DFT results

With PET-MAD-S 1.6 (machine-learned potential), we obtain for Hf2ZrTi2N5 (space group I4/mmm, No. 139) (remark: without LO-TO splitting) a highest phonon wavenumber at q = 0 (without LO–TO splitting) of 592 1/cm.
Calculations on AuAg(11-20) (space group R-3m, No. 166) (7.3 Å film) with revPBE yield a calculated E_gap of 0.00 eV.
With SevenNet-0 (machine-learned potential), we obtain for Cd2MgS3 (space group P3m1) a formation enthalpy of -0.89 eV atom⁻¹.
Calculations on the (110) surface of tetragonal GeS2 (space group I-42d) (5.9 Å film) with HSE yield a valence band maximum below the vacuum level of 7.35 eV.